Calculated properties

RbCu2TaTe4 (P2) by HSE06 -> calculated band gap 1.8 eV
NaB4F13 (P1) by HSE06 -> calculated band gap 10.5 eV
Au2AgGd2 (I4mm) by r2SCAN -> calculated band gap 0.0 eV
FeCrP2 (P21/m), nonmagnetic calculation by r2SCAN -> calculated band gap 0.0 eV